First-principles data

According to r²SCAN, an unsupported nanowire of diameter 0.42 nm with its axis along [110], made of TaC in Fm-3m, cubic (4 atoms per unit cell, composition Ta2C2, T = 300 K, transport along the wire axis) (remark: not checked against measurements; magnetic here, unlike the bulk, perhaps spuriously; gapped, so only thermal carriers conduct and the value is very unsure) has a ballistic Landauer conductance of 0.0247 G₀, a Sharvin conductance per unit cross section GSh/A of 0.0136 ×10¹⁵ S/m², a ballistic conductance per unit area normalised by its bulk value of 0.0126 and a conductivity relative to bulk at the same constant relaxation time of 0.0028.
According to PBEsol on rescaled r2SCAN geometries, an unsupported nanowire of diameter 0.77 nm with its axis along [111], made of AlNb3 in Pm-3n, cubic (24 atoms per unit cell, composition Al6Nb18, T = 300 K, transport along the wire axis) (remark: not checked against measurements; functionals differ widely on its moments; very sensitive to the Fermi level) has a ballistic Landauer conductance of 5.40 G₀, a Sharvin conductance per unit cross section GSh/A of 0.906 ×10¹⁵ S/m², a ballistic conductance per unit area normalised by its bulk value of 0.902 and a conductivity relative to bulk at the same constant relaxation time of 0.858.
At the RPBE on rescaled r2SCAN geometries level, an unsupported nanowire of diameter 0.45 nm with its axis along [110], made of AlSc in Pm-3m, cubic (4 atoms per unit cell, composition Al2Sc2, T = 300 K, transport along the wire axis) (remark: not checked against measurements; functionals differ widely on its moments; gapped, so only thermal carriers conduct and the value is very unsure) shows a ballistic Landauer conductance of 0.0213 G₀, a Sharvin conductance per unit cross section GSh/A of 0.0100 ×10¹⁵ S/m², a ballistic conductance per unit area normalised by its bulk value of 0.0258 and a conductivity relative to bulk at the same constant relaxation time of 0.0057.
At the PBEsol on rescaled r2SCAN geometries level, an unsupported nanowire of diameter 0.77 nm with its axis along [110], made of Al2Au in Fm-3m, cubic (11 atoms per unit cell, composition Al7Au4, T = 300 K, transport along the wire axis) (remark: not checked against measurements) shows a ballistic conductance at E − EF = -0.2 eV of 4.28 G₀, a ballistic conductance at E − EF = -0.1 eV of 4.68 G₀, a ballistic conductance at E − EF = +0.1 eV of 4.86 G₀ and a ballistic conductance at E − EF = +0.2 eV of 6.41 G₀.
According to RPBE on rescaled r2SCAN geometries, an unsupported nanowire of diameter 0.79 nm with its axis along [100], made of RhSi in Pnma, orthorhombic (20 atoms per unit cell, composition Rh10Si10, T = 300 K, transport along the wire axis) (remark: not checked against measurements; partly reconstructed from the ideal cut; gapped, so only thermal carriers conduct and the value is very unsure) has a ballistic Landauer conductance of 0.185 G₀, a Sharvin conductance per unit cross section GSh/A of 0.0284 ×10¹⁵ S/m², a ballistic conductance per unit area normalised by its bulk value of 0.246 and a conductivity relative to bulk at the same constant relaxation time of 0.169.
At the RPBE on rescaled r2SCAN geometries level, an unsupported nanowire of diameter 0.95 nm with its axis along [2-1-10], made of IrAl3 in P63/mmc, hexagonal (20 atoms per unit cell, composition Al15Ir5, T = 300 K, transport along the wire axis) (remark: not checked against measurements) shows a ballistic conductance at E − EF = -0.2 eV of 3.63 G₀, a ballistic conductance at E − EF = -0.1 eV of 4.36 G₀, a ballistic conductance at E − EF = +0.1 eV of 2.79 G₀ and a ballistic conductance at E − EF = +0.2 eV of 3.06 G₀.
According to RPBE on rescaled r2SCAN geometries, a free-standing 1.07 nm diameter [001] nanowire of IrSi in Pnma (40 atoms per repeat, as Ir20Si20, 300 K, current along the wire) (remark: not checked against measurements) has a ballistic Landauer conductance of 3.19 G₀, a Sharvin conductance per unit cross section GSh/A of 0.268 ×10¹⁵ S/m², a ballistic conductance per unit area normalised by its bulk value of 0.826 and a conductivity relative to bulk at the same constant relaxation time of 0.465.
According to PBEsol on rescaled r2SCAN geometries, an unsupported nanowire of diameter 1.34 nm with its axis along [0001], made of TaN in P-6m2, hexagonal (38 atoms per unit cell, composition Ta19N19, T = 300 K, transport along the wire axis) (remark: not checked against measurements; a lower magnetic state may have been missed) has a ballistic conductance at E − EF = -0.2 eV of 9.40 G₀, a ballistic conductance at E − EF = -0.1 eV of 9.27 G₀, a ballistic conductance at E − EF = +0.1 eV of 10.8 G₀ and a ballistic conductance at E − EF = +0.2 eV of 12.1 G₀.